Crystal & System & Theory & Remark & Gibbs energy change under standard-state conditions at 25 °C [kJ mol⁻¹] \\
\hline
aqueous conversion of [Zn(NH3)2(H2O)4]²⁺ (octahedral, singlet) to [Zn(NH3)2(H2O)2]²⁺ (tetrahedral, singlet) & any H2O consumed or released counted as liquid water & PBE0-D3(BJ)/SMD//B3LYP-D4 with no outer waters & not checked against measurements & -8.7 \\